BiFeO9Se3 (P2_12_12_1, orthorhombic) was studied in r2SCAN+U, where its energy above hull equals 0.0 meV/atom, its density equals 5.02 g/cm³ and its formation energy with spin-orbit coupling equals -1.135 eV/atom.
Within r2SCAN+rVV10, AgNp2I8 (C2/m) is found to have a magnetisation of 0.20 T and a spin polarisation at Fermi level of 95 %.
Fr2NaAs (P63/mmc) was studied in r2SCAN+rVV10, where its electron mass (in the ab plane) equals 0.096 m_e and its electron mass (along c) equals 0.17 m_e.
Br6In2LaLi (P2_1/c, monoclinic) was studied in r2SCAN+rVV10, where its energy of formation equals -1.51 eV/atom.
Within r2SCAN+rVV10, EuPaAs2 (R-3m) is found to have a mean Bader basin volume (Eu) of 20.2 Å³, a mean Bader basin volume (Pa) of 22.1 Å³ and a mean Bader basin volume (As) of 31.0 Å³.
Ag2Ba3Ga4 (C2/m, monoclinic) was studied in r²SCAN, where its mean Bader basin volume (Ba) equals 31.5 Å³, its mean Bader basin volume (Ag) equals 27.8 Å³ and its mean Bader basin volume (Ga) equals 27.6 Å³.
LuWO4Cl (P-1) was studied in r2SCAN shifted to the HSE06 gap, where its refractive index at long wavelengths equals 1.92, its electronic permittivity equals 3.68, its refractive index at 589 nm equals 1.96, its birefringence at long wavelengths equals 0.065, its birefringence at 589 nm equals 0.070 and its Abbe number equals 36.
SeTe3 (Pmmn, orthorhombic) was studied in r2SCAN+rVV10, where its mean Bader basin volume (Te) equals 31.0 Å³ and its mean Bader basin volume (Se) equals 28.3 Å³.
BaNi3Ag2 (P6/mmm) was studied in r²SCAN, where its resistivity times mean free path along worst axis equals 21.1 ×10⁻¹⁶ Ω m² and its spin polarisation of current equals 37 %.
In6S2Se3 (R-3m, rhombohedral) was studied in HSE, where its calculated band gap with spin-orbit coupling equals 0.00 eV.
Ba2SrBiN (P4/mmm) was studied in r2SCAN+rVV10, where its shear modulus equals 32.3 GPa, its Young's modulus equals 77.6 GPa, its Poisson ratio equals 0.20, its density equals 6.11 g/cm³, its hydrostatic bulk modulus equals 43.3 GPa and its universal anisotropy index equals 0.15.
Within r²SCAN, S3SmTm (Pnma, orthorhombic) is found to have an energy of formation of -2.40 eV/atom.
Within HSE, In2CrBr8 (C2/m) is found to have a sizes of the largest moments within atomic spheres (Cr) of 3.59 μB.
RbLu(SeO3)2 (P63mc) was studied in r²SCAN, where its electron density of states mass equals 5.2 m_e, its effective density of conduction states at 300 K equals 2.9e+20 per cm³, its distance to the next conduction band equals 0.00 eV, its hole mass equals 3.2 m_e, its hole density of states mass equals 5.3 m_e and its effective density of valence states at 300 K equals 3.1e+20 per cm³.
Br4GeLiRb (P2_1/m, monoclinic) was studied in r2SCAN+rVV10 shifted to the HSE06 gap, where its onset of direct absorption at 1 per μm equals 3.52 eV, its calculated onset above band gap equals 0.00 eV, its onset of direct absorption at 10 per μm equals 3.98 eV, its direct absorption at 589 nm equals 0.00 per μm and its efficiency of an ideal solar cell 0.5 μm thick by direct absorption equals 1.2 %.
Within r²SCAN, GaMg2Pd5Si2 (P4/mbm, tetragonal) is found to have an electrons per atom (filled shells, Si 3p) of 3.0 and a band centre from the Fermi level (filled shells, Si 3p) of -4.50 eV.
LaMn4Sn6 (I-42m, tetragonal) was studied in r²SCAN, where its quadrupole coupling size (Mn) equals 41.4 MHz and its highest NQR line (Mn) equals 11.3 MHz.
MoO6TaV2 (R3, rhombohedral) was studied in r2SCAN+U, where its electrons per atom (filled shells, O 2p) equals 5.0 and its band centre from the valence band top (filled shells, O 2p) equals -5.40 eV.
Within r2SCAN+U, BiCuF8Na2 (P-1, triclinic) is found to have a nearest neighbours (Cu–F) of 1.86 Å, a nearest neighbours (Bi–F) of 2.15 Å and a nearest neighbours (Na–F) of 2.28 Å.
Within r²SCAN, AuInY2 (P4/mmm, tetragonal) is found to have an absorption of a small sphere in water (400 to 700 nm) of 17 μm²/μm³ and an absorption of a small sphere in water (700 to 1350 nm) of 5.9 μm²/μm³.
C12H14Cl4CuF2N2 (P2_1/c, monoclinic) was studied in r2SCAN+rVV10, where its other spins edge below the valence band top equals 0.37 eV and its other spins edge above the conduction band bottom equals 2.49 eV.
Within r²SCAN, Y4Zn5Zr (P4/mmm, tetragonal) is found to have a mean Bader basin volume (Y) of 17.4 Å³, a mean Bader basin volume (Zr) of 18.2 Å³ and a mean Bader basin volume (Zn) of 25.9 Å³.
Ca2CeN4Zr (P2/m, monoclinic) was studied in r²SCAN, where its calculated band gap equals 1.10 eV.
C11H9ClO4 (P21) was studied in r2SCAN+rVV10, where its mean Bader basin volume (C) equals 8.8 Å³, its mean Bader basin volume (H) equals 5.9 Å³, its mean Bader basin volume (O) equals 14.9 Å³ and its mean Bader basin volume (Cl) equals 26.3 Å³.